Simulation summary

Ca-Pd-Sn-Pb compound Ca2Pd2Sn3Pb in Cm by PET-OMat-S (machine-learned potential) => formation energy -0.63 eV atom⁻¹
SbSe2 in C2/m by mBEEF (remark: doubtful: it includes the strain energy of another functional's geometry) => formation energy -0.14 eV atom⁻¹